At the GGA-PBEsol level, PdPtTe2 (space group Pmmm) (remark: doubtful) shows a c-axis lattice parameter of 6.772 angstrom. According to PET-OMat-S+D3(BJ) (machine-learned potential), YSc2N3 (space group P-3m1) (-1% uniaxial strain along [0001]) has a lowest optical-branch frequency at the BZ center (negative for an imaginary mode) of 155.8 cm-1. According to rVV10, In2B3Sb5 (space group Fmm2) (at 0.5 GPa) has an average DOS within approximately ±0.2 eV of the Fermi level of 0.421 states/eV per atom. At the r²SCAN level, rock-salt NbC (space group Fm-3m) shows an average DOS within approximately ±0.2 eV of the Fermi level of 0.354 states/eV per atom and a ⟨v_F⟩ of 8.446 10⁵ m/s. According to GGA-PBEsol, MgGeN2 (space group R-3m) (on the lattice of MgSnN2) (remark: doubtful) has a static dielectric constant of 65.5. According to PBE+D3(BJ), AlBAs2 (space group P-6m2) has a volume per atom of 17.8 Å³ per atom. At the revTPSS level, MnSb (manganese monoantimonide) (space group P63/mmc) (remark: doubtful) shows a ⟨v_F⟩ of 4.540 10⁵ m/s. At the DFT-LDA level, Zr3N2O3 (space group Cmc21) (remark: doubtful: it includes the strain energy of another functional's geometry) shows an E_f of -2.95 eV atom⁻¹. At the GGA-PBEsol level, NiAs-type titanium monoarsenide shows a lowest optical-branch frequency at the BZ center (negative for an imaginary mode) of 189.6 cm-1. At the r²SCAN level, Ru2PtAg (space group P3m1) (at 4 GPa) shows a volume per atom of 14.6 Å³ per atom. At the PBE+U level, Cu5NiO4 (space group Pmn21) shows an E_f of -0.59 eV atom⁻¹. At the HSE06@PBE level, AsTaO4 (space group Cmmm) (at 1.5 GPa) shows a calculated E_g of 1.77 eV.